Computed values

## CaNi2Si2 in I4/mmm, wavelength: 633, thickness: 10
PBEsol, from the optical spectrum results
plasma energy of the free electrons: 5.43 eV

## PdPtY₂ in Fm3̄m, wavelength: 633, thickness: 10
PBEsol, from the optical spectrum results
plasma energy of the free electrons: 5.98 eV

## Mg₃Sn in I4/mmm
r²SCAN, from the optical spectrum results
plasma energy of the free electrons: 7.41 eV

## Ca₂CdMg₂ in I4/mmm
r²SCAN, from the optical spectrum results
plasma energy of the free electrons: 5.58 eV

## MoTa₄Te₂ in I4/mmm
r²SCAN+rVV10, from the optical spectrum results
plasma energy of the free electrons: 2.83 eV

## Hf₃NZn in Cmcm
r²SCAN+rVV10, from the optical spectrum results
plasma energy of the free electrons: 3.92 eV

## Br₂Y in I4/mmm
r²SCAN+rVV10, from the optical spectrum results
plasma energy of the free electrons: 2.98 eV

## fluorite-type CoSi₂, wavelength: 633, thickness: 10
PBEsol, from the optical spectrum results
plasma energy of the free electrons: 6.46 eV
expt.: plasma energy 5.8 eV (optical)

## PtZnSn in Pnma
r²SCAN+rVV10, from the optical spectrum results
plasma energy of the free electrons: 5.98 eV

## Pd4In3Ga in Im-3m, wavelength: 633, thickness: 10
PBEsol, from the optical spectrum results
plasma energy of the free electrons: 7.17 eV

## Cd₂InLi₂ in R3m, wavelength: 300, thickness: 10
PBEsol, from the optical spectrum results
plasma energy of the free electrons: 6.19 eV

## LuMgPd₂ in Fm3̄m
r²SCAN, from the optical spectrum results
plasma energy of the free electrons: 6.92 eV